[LDA (VWN)] Mo2GaC MAX phase, -0.8% [0001] uniaxial strain: theoretical Eg = 0.00 eV [lab value: unstrained Mo2GaC (MAX phase, P63/mmc): band gap = 0 eV (a metal, no gap)]
[evGW@r2SCAN] SiO2 [P6_222, #180]: theoretical Eg = 9.73 eV [lab value: SiO2 (phase not stated): band gap = 9.0 eV (indirect)]
[SCAN+rVV10] strontium vanadium manganese phosphide SrVMnP2 [I-4m2, #119] (remark: doubtful): theoretical Eg = 0.00 eV
[B3PW91] tin bismuth sulfide SnBi4S7 [Cm, #8], -3% [100] uniaxial strain: theoretical Eg = 1.24 eV